| Crystal | Symmetry | Case | Functional | Remark | Result |
|---|---|---|---|---|---|
| monoclinic ZrO₂ | P2₁/c | Sc_Zr-N_O associate, charge +1, spin 1/2, on the O site with 3 Zr at a mean 2.09 Å, about C1 symmetry, nucleus: Zr with 7 O at 2.04 to 2.29 Å, 3.11 Å from the atom with the most spin | hybrid DFT (HSE06) | - | ⁹¹Zr nuclear quadrupole coupling constant (NQCC) -36.1 MHz; EFG asymmetry (Vxx − Vyy)/Vzz 0.83; integrated spin magnetization in the atom's Voronoi volume 0.011 electrons; net s-electron spin within the atom's projector augmented-wave sphere 0.003 electrons; PAW-sphere p spin population of the atom 0.001 electrons; integrated d spin density inside the atomic PAW sphere 0.007 electrons |
| HfZrO4 | Pc | Al on Hf's site next to W on Hf's site, polar orthorhombic phase, Hf and Zr in alternate (001) planes, charge -2, spin 3/2, about C1 symmetry, nucleus: Zr with 7 O at 2.05 to 2.29 Å, 3.42 Å from the atom with the most spin | hybrid DFT (HSE06) | not checked against measurements | ⁹¹Zr nuclear quadrupole coupling constant (NQCC) -17.1 MHz; EFG asymmetry (Vxx − Vyy)/Vzz 0.80 |